Computed values

Formula & System & Functional & Remark & Result \\
\hline
amorphous multicomponent oxide with In, Ga and Zn cations in a mole ratio of 1:3:6 & O atom (bonded to 2 In and 2 Zn; 3.51 Å from the defect) at interstitial H (charge -1; as a hydroxyl; nearest metals Zn at 2.5 Å, Zn at 2.6 Å, In at 2.7 Å, In at 2.8 Å and In at 3.1 Å) & LAK on r²SCAN geometries & such values missed their lab check; a learned potential made the glass; metals trap two of the electrons, and in HSE06 such forms are almost never as stable as charge +1 & ¹⁷O quadrupolar coupling constant C_Q 3.16 MHz \\
gas-phase proton-transfer reaction Hf(CH$_{3}$O)$_{3}$F + CH$_{3}$OH → Hf(CH$_{3}$O)$_{4}$ + HF & - & r²SCAN-D4//ωB97X-D3(BJ) & the same calculation in ωB97M-V missed its lab check on activation energies; the saddle lies below the separated products & enthalpy of activation at 298 K (singlet pathway, from separated reactants) -4.0 kJ mol⁻¹ \\
vapor-phase abstraction reaction of Ta(CH$_{3}$)$_{3}$Cl$_{2}$ with chlorine atoms producing Ta(CH$_{2}$)(CH$_{3}$)$_{2}$Cl$_{2}$ and HCl & - & PW6B95-D3(BJ)//ωB97X-D3(BJ) & the same calculation in ωB97M-V missed its lab check on activation energies; the saddle lies below the separated products & doublet TS enthalpy relative to isolated reactants (T = 298 K) -28.8 kJ mol⁻¹ \\
amorphous In-Zn oxide (In:Zn = 1:1) & O atom (bonded to 2 In and 1 Zn; 3.52 Å from the defect) at an O vacancy holding one H (charge +1; as H on metal; the missing O was bonded to 3 In; nearest metals In at 1.9 Å, In at 2.3 Å, In at 2.6 Å, Zn at 3.3 Å and Zn at 3.3 Å) & LAK on r²SCAN geometries & such values missed their lab check; a learned potential made the glass; includes a lasting rearrangement of the glass & ¹⁷O quadrupolar coupling constant C_Q 4.93 MHz \\